Compound & System & Functional & Remark & Result \\
\hline
β-Ga2O3 (C2/m) with 4.17% Lu occupancy of the Ga sublattice (N_Lu = 1.6×10²¹ cm⁻³) & neutral dopants in a periodic cell, adjacent to 6 O, pure-host r2SCAN lattice, site on a mirror plane (m) & r2SCAN & not checked against measurements & average Lu nearest-neighbor distance 2.151 angstrom; minimum nearest-neighbour distance of Lu 2.078 angstrom; max. Lu NN distance 2.227 angstrom; shift of Lu away from its nominal lattice site 0.11 angstrom; mean bond distance between the atom to be replaced and its first neighbours in the perfect host crystal 1.998 angstrom; mean Δa/a_0 (free cell) 0.532 % \\
protonolysis reaction AlH(CH3)2 + CH3C(O)OH → Al(CH3C(O)O)(CH3)2 + H2 in the gas phase & - & ωB97X-D3(BJ) & - & Al–H bond distance (reacting bond, first reactant) 1.59 angstrom; MBO of the reacting Al–H bond in reactant 1 0.94; Al Hirshfeld charge (first reactant) 0.55 e; bond distance d(H–O) (reactant 2, reacting bond) 0.97 angstrom; MBO of the reacting H–O bond in reactant 2 0.95 \\
the product complex of the gas-phase silylation MnCp2 + SiH4 → Mn(SiH3)Cp + CpH & sextet & ωB97X-D3(BJ) & - & distance between the H and C atoms that become bonded in the reaction 1.10 angstrom; Mayer bond order of the H–C bond formed in the reaction 0.91 \\
zinc blende AlN with As on 4.17% of the anion sites & stress-free, Al48N46As2 cell & r2SCAN+rVV10 & not checked against measurements & cell parameter a 4.416 angstrom \\